First-principles data

compound  method  remark  ΔrH(298 K) [kJ mol⁻¹]
gas-phase reaction CH3C(CH2)OH → CH2C(CH2)OH + H  r²SCAN-D4//PBE0-D3(BJ)  not checked against measurements  353.1